Simulation summary

reaction TiCpCl3* → TiCpCl2* + Cl* on Si-terminated C49-TiSi2(021) (axes a < c < b) by r2SCAN+rVV10//rev-vdW-DF2 (remark: this method puts whole depositions too far uphill; the surface itself rearranges) → energy of reaction with all species adsorbed separately -1.85 eV
gaseous BF3(OH2)⁻, doublet, in loosely held pieces, anion of: aquatrifluoroboron by ωB97X-D3(BJ) → minimum interatomic separation between B and F 1.410 Å, r(B-O) 1.458 Å